DFT results

compound & symmetry & system & method & remark & result \\
\hline
gas-phase dissociation ZnMe2(SMe2)⁺ → ZnMe(SMe2)⁺ + CH3 & - & - & ωB97M-V//ωB97X-D3(BJ) & not checked against measurements & dissociation energy at 0 K 0.40 eV \\
wurtzite GaN & P63mc & B on Ga's site next to Mg on Ga's site, charge -1, atom: B with 4 N at 1.59 to 1.70 Å, part of the defect & r2SCAN meta-GGA & - & Bader charge of B (ground state) 2.17 e \\
InGaZnO$_4$ & P2/m & Si–vacancy complex (Si$_\text{Ga}$–V$_\text{In}$), Ga and Zn ordered in rows, charge -2, on the In site with 6 O at 2.15 to 2.21 Å, atom: O with 1 Si at 1.65 Å and 2 Zn at 2.04 to 2.05 Å, 1.7 Å from the defect & PBEsol ΔSCF on r²SCAN geometries & such values missed their lab check & core-level O 1s binding-energy shift (relative to the same site in the perfect crystal) 0.08 eV; core-level O 1s binding-energy shift (relative to the mean over O's sites in the perfect crystal) 0.17 eV \\
amorphous SiO2 with 4.1 F per nm² & - & etch step (*O)2SiF2 + HF(g) → (*O)SiF3 + *OH (HF breaking the Si-O back bond), at the Si that starts bonded to F at 1.56, F at 1.58, O at 1.60 and O at 1.61 Å, whose 1.61 Å bond breaks, 1.45 nm² cell & r²SCAN+rVV10 & one patch of a glass that a learned potential made; one site of one small amorphous model; the surface is metastable, as it has a lower form; charges from the smooth valence density & total Bader charge of the atoms that came from the gas (at the transition state) -0.09 e; total Bader charge of the atoms that came from the gas (with the products adsorbed) -0.14 e \\
amorphous In-Zn oxide (In:Zn = 1:1) & - & O atom (bonded to 3 In and 1 Zn; 3.41 Å from the defect) at an O vacancy (charge 0; the missing O was bonded to 4 In; nearest metals In at 1.7 Å, In at 2.2 Å, In at 2.3 Å, In at 2.6 Å and Zn at 3.1 Å) & r2SCAN meta-GGA & not checked against measurements; a learned potential made the glass; includes a lasting rearrangement of the glass; with the core hole its sign may differ & initial-state O 1s binding-energy shift (relative to its element's mean in the defect-free film) 0.11 eV; initial-state O 1s binding-energy shift (relative to the same atom without the defect) -0.14 eV \\
lone Co adatom on Ru(0001) with Co substituting for one in four surface-layer atoms & - & - & r²SCAN+rVV10 & not checked against measurements; the added element's arrangement is assumed & hopping diffusion barrier in the easiest direction 0.290 eV \\
gas-phase reaction RhF4 → RhF3 + F & - & - & optB88-vdW//PBE0-D3(BJ) & not checked against measurements & reaction enthalpy at 298 K 339.1 kJ/mol \\
fluorine incorporated in place of oxygen in an amorphous oxide of In, Ga and Zn in the atomic ratio 5:1:6 & - & O site with d(O–Ga) = 1.87 Å and d(O–Zn) = 2.02, 2.10, 2.14 Å in the defect-free cell & r2SCAN meta-GGA & a learned potential made the glass; not checked against measurements; one site in one model; may include the glass's own relaxation; in a larger cell the conduction band may take its electrons & transition level below conduction band (+1/-1) -0.83 eV \\
Ge–Sb pair (neutral atoms, isolated) & - & lowest potential curve found, separated-atom asymptote set to zero & scalar-relativistic CCSD(T) & not checked against measurements & interaction energy (0.8 Å apart) 482.4 eV; interaction energy (0.9 Å apart) 293.5 eV; interaction energy (1 Å apart) 180.0 eV; interaction energy (1.1 Å apart) 112.7 eV; interaction energy (1.2 Å apart) 71.88 eV; interaction energy (1.3 Å apart) 46.33 eV \\
amorphous In-Ga-Zn oxide (In:Ga:Zn = 4:2:3) & - & In atom (neighbours O at 2.11, 2.16, 2.18 and 2.28 Å; nearest metal In at 3.16 Å; 3.2 Å from the defect) with the most spin in its sphere at an O vacancy (charge +1; the missing O was bonded to 2 In and 2 Zn; nearest metals In at 2.0 Å, Zn at 2.2 Å, Zn at 2.6 Å, In at 3.2 Å and In at 3.5 Å) & LAK on r²SCAN geometries & a learned potential made the glass; it may ionize in a larger cell; this form is never the stable one in HSE06 & net s spin on the atom (in its PAW sphere) 0.130 electrons; net p spin on the atom (in its PAW sphere) 0.041 electrons; net d spin on the atom (in its PAW sphere) 0.000 electrons \\
F⁺ fragment ion production via e⁻ + BrF$_5$ → BrF$_4$ + F⁺ + 2e⁻ in the gas phase & - & - & PBE0-D3(BJ)//ωB97X-D3(BJ) & not checked against measurements & thermochemical threshold energy at 0 K 19.69 eV \\
RuAl & Pm$\bar{3}$m & hafnium replacing ruthenium at the fault corresponding to the peak of the [001](110) GSFE curve & r2SCAN meta-GGA & not checked against measurements; the reference site may not be converged; this method probably overstates the magnetism; the straight path's top, though a path that relaxes sideways is lower & segregation energy (on the site nearest the fault plane, negative if bound) -0.267 eV \\
organosilicate glass (SiCOH) with one methyl group to three Si (modelled as Si30C10O55H30) & - & reaction Si-CH3 + H2O → Si-OH + CH4 of one molecule with one Si-CH3 bond, at one 1.83 Å bond picked for a low product, with the attacked Si bonded to 3 O and 1 C, and the leaving C to 3 H and 1 Si at angles of 109°, 112° and 113° to the bond & r²SCAN+rVV10 & this method missed its lab check on reaction energies; the glass is a bond-switching model & free energy of reaction (each gas at 1 bar, with the by-product removed to the gas, 25 °C) -1.39 eV; free energy of reaction (each gas at 1 bar, with the by-product removed to the gas, 400 °C) -1.32 eV; free energy of reaction (each gas at 1 bar, with the by-product removed to the gas, 900 °C) -1.22 eV \\
pristine Mo(110) & - & Ge atom (in GeH; bonded to H, and to 4 Mo of the surface) of reacted GeH4 (split into GeH (on Mo) and 3 × H (on Mo)), coverage = 0.89/nm2 & PBEsol ΔSCF on r²SCAN+rVV10 geometries & its lab check passed, but had no case like this; a 3p hole stands in for the 3d one; other products may be lower & core-level Ge 3d5/2 binding energy (from the Fermi level, calibrated to one measured line) 28.58 eV \\
gas-phase TiH$_2$F fragmenting into TiH$_2$ and atomic fluorine & - & - & B2GP-PLYP-D3(BJ)//ωB97X-D3(BJ) & not checked against measurements & bond dissociation energy at 0 K 6.31 eV \\
the aqueous equilibrium [TiO(OH)4]²⁻ + C6H6O2 ⇌ [TiO(C6H4O2)(OH)2]²⁻ + 2 H2O & - & ligand, in any protonation state: catecholate & ωB97M-V/SMD//B3LYP-D4 with 12 explicit outer waters & not checked against measurements, and ωB97M-V/SMD's mean absolute error on binding constants is 1.8 log units & log10 of the equilibrium constant at 25 °C 7.2; standard Gibbs energy of reaction at 25 °C -41.4 kJ/mol \\
gas-phase ligand exchange between MoO$_2$I$_2$ and Al(CH$_3$)$_3$ to form MoO$_2$(CH$_3$)I and Al(CH$_3$)$_2$I & - & - & CCSD(T)//ωB97X-D3(BJ) & not checked against measurements & reaction enthalpy at 298 K -30.5 kJ/mol \\
clean Ru(0001) vs. SiOCH modelled as methylated a-SiO$_2$ with 2.8 Si-CH$_3$/nm² and 1.4 OH/nm² & - & initial uptake of tricarbonyl(1,3-cyclohexadiene)ruthenium after the inhibitor bis(dimethylamino)dimethylsilane (100 Pa; a layer with a one-molecule gap in each cell wherever it stays, which leaves SiOCH with none), precursor pressure of 10 Pa & transition-state theory on optB88-vdW//r²SCAN+rVV10 (no better than guessing on published processes) & r2SCAN+rVV10 missed its lab check on sticking probabilities; first steps on ideal surfaces, not a film's selectivity; one patch of a glass that a learned potential made; the limits are for a further step that takes 1 s or no time; the slab may have a lower form; this approach missed its lab check on selectivity; uptake on Ru(0001) may be too high & lower limit of log10 of the uptake rate on Ru(0001) over that on SiOCH (150 °C) 11.7; lower limit of log10 of the uptake rate on Ru(0001) over that on SiOCH (250 °C) 10.7; lower limit of log10 of the uptake rate on Ru(0001) over that on SiOCH (350 °C) 10.0; upper limit of log10 of the uptake rate on Ru(0001) over that on SiOCH (150 °C) 13.3; upper limit of log10 of the uptake rate on Ru(0001) over that on SiOCH (250 °C) 12.6; upper limit of log10 of the uptake rate on Ru(0001) over that on SiOCH (350 °C) 11.4 \\
NH2 adsorbed on bare Cu2O(111) & - & coverage 0.81 per nm², intact & r²SCAN+rVV10 & distant slab atoms move, so it may depend on the cell's size; the surface is metastable, as it has a lower form & shortest bond from adsorbate N to surface Cu 1.85 Å; largest change in N-H bond length on adsorption -0.011 Å \\
clean TiN(100) surface & - & S atom (bonded to 2 H, and to Ti of the surface) of intact adsorbed H2S, coverage = 0.86/nm2 & RPBE ΔSCF on r²SCAN+rVV10 geometries & not checked against measurements & core-level S 2p3/2 binding-energy shift (relative to S bonded to 2 H in gaseous H2S, after adding the adsorbate-free surface's work function) -3.05 eV \\
Sc in place of Al paired with O in place of N at the 180° domain wall on (10-10) in wurtzite AlN & - & the zigzag inversion boundary IDB*, charge +1, defect at (0.333, 0.667, 0) and (0.333, 0.667, -0.5) of the non-polar parent's cell, one defect per 93 Å² of wall, wall moving held flat & r²SCAN on r²SCAN+rVV10 geometries & not checked against measurements & barrier for the same area of wall without the defect 3.110 eV \\
gas-phase reaction NbI2 → NbI + I & - & - & a collision-limit estimate on PBE0-D3(BJ) & not checked against measurements & log10 of an upper bound on the high-pressure rate constant in s⁻¹ (200 °C) -21.5; log10 of an upper bound on the high-pressure rate constant in s⁻¹ (300 °C) -14.9; log10 of an upper bound on the high-pressure rate constant in s⁻¹ (400 °C) -10.4 \\
tetragonal rutile SnO$_2$ & - & Sn vacancy (V$_\text{Sn}$), charge -1, spin 1/2, about C1 symmetry, nucleus: Sn with 6 O at 2.00 to 2.26 Å, 3.07 Å from the atom with the most spin & r²SCAN on HSE06 geometries & the state is in doubt & net spin on the atom (in its Voronoi cell) -0.001 electrons \\
random fcc Al$_{0.917}$Cu$_{0.083}$ solid solution & - & - & r2SCAN meta-GGA & - & lattice constant a 3.959 Å; mean Al-Al bond length 2.809 Å; mean Al-Cu bond length 2.754 Å; mean Cu-Cu bond length 2.840 Å \\